Calculated properties

## amorphous Hf58Nb20Y12La10 oxide
r²SCAN+rVV10 results
remark: a learned potential made the glass
specific heat capacity in the harmonic approximation at 100 K: 0.138 J/(g K)
specific heat capacity in the harmonic approximation at 150 K: 0.203 J/(g K)
specific heat capacity in the harmonic approximation at 200 K: 0.254 J/(g K)
specific heat capacity in the harmonic approximation at 250 K: 0.292 J/(g K)
specific heat capacity in the harmonic approximation at 300 K: 0.319 J/(g K)
specific heat capacity in the harmonic approximation at 400 K: 0.354 J/(g K)

## a-FeCoCrNb (atomic ratio Fe:Co:Cr:Nb = 30:27:27:16)
r2SCAN meta-GGA results
remark: a learned potential made the glass; some cells are partly ordered
specific heat capacity in the harmonic approximation at 100 K: 0.233 J/(g K)
specific heat capacity in the harmonic approximation at 150 K: 0.307 J/(g K)
specific heat capacity in the harmonic approximation at 200 K: 0.344 J/(g K)
specific heat capacity in the harmonic approximation at 250 K: 0.364 J/(g K)
specific heat capacity in the harmonic approximation at 300 K: 0.375 J/(g K)
specific heat capacity in the harmonic approximation at 400 K: 0.387 J/(g K)

## non-crystalline SbSe (atomic ratio Sb:Se = 17:83)
r²SCAN+rVV10 results
remark: a learned potential made the glass
specific heat capacity in the harmonic approximation at 100 K: 0.217 J/(g K)
specific heat capacity in the harmonic approximation at 150 K: 0.250 J/(g K)
specific heat capacity in the harmonic approximation at 200 K: 0.265 J/(g K)
specific heat capacity in the harmonic approximation at 250 K: 0.273 J/(g K)
specific heat capacity in the harmonic approximation at 300 K: 0.278 J/(g K)
specific heat capacity in the harmonic approximation at 400 K: 0.283 J/(g K)

## amorphous La59Hf31Zr5Te5 oxide
r²SCAN+rVV10 results
remark: a learned potential made the glass
specific heat capacity in the harmonic approximation at 500 K: 0.354 J/(g K)
specific heat capacity in the harmonic approximation at 600 K: 0.363 J/(g K)

## non-crystalline GeSbTe (atomic ratio Ge:Sb:Te = 14:24:62)
r²SCAN+rVV10 results
remark: a learned potential made the glass
specific heat capacity in the harmonic approximation at 100 K: 0.175 J/(g K)
specific heat capacity in the harmonic approximation at 150 K: 0.192 J/(g K)
specific heat capacity in the harmonic approximation at 200 K: 0.200 J/(g K)
specific heat capacity in the harmonic approximation at 250 K: 0.203 J/(g K)
specific heat capacity in the harmonic approximation at 300 K: 0.205 J/(g K)
specific heat capacity in the harmonic approximation at 400 K: 0.208 J/(g K)

## non-crystalline Si–La–Zr–O–N (19.7 at.% Si, 12.2 at.% La, 7.5 at.% Zr, 37 at.% O and 23.7 at.% N)
r²SCAN+rVV10 results
remark: a learned potential made the glass
specific heat capacity in the harmonic approximation at 500 K: 0.548 J/(g K)
specific heat capacity in the harmonic approximation at 600 K: 0.574 J/(g K)

## non-crystalline AsTeSe (atomic ratio As:Te:Se = 39:33:28)
r²SCAN+rVV10 results
remark: a learned potential made the glass
specific heat capacity in the harmonic approximation at 500 K: 0.263 J/(g K)
specific heat capacity in the harmonic approximation at 600 K: 0.264 J/(g K)

## non-crystalline Ge$_{15.3}$Te$_{18}$O$_{66.7}$
r²SCAN+rVV10 results
remark: a learned potential made the glass
specific heat capacity in the harmonic approximation at 500 K: 0.491 J/(g K)
specific heat capacity in the harmonic approximation at 600 K: 0.509 J/(g K)